Calculated properties

r²SCAN on HSE06 geometries run on HfO2 [Pca21], La on Hf's site next to La on Hf's site, charge -1, spin 1/2, about C1 symmetry, nucleus: O with 3 Hf at 2.13 to 2.23 Å and 1 O at 2.25 Å, with the most spin (remark: this charge is never the stable one; the defect's images may have set the spin's place; the electron may be partly the host's own; in a test radical the isotropic part was over 25% off the all-electron value) finished: ¹⁷O isotropic hyperfine coupling constant = -82.4 MHz, axial component of the ¹⁷O hyperfine tensor, (A∥ − A_iso)/2 = -79.5 MHz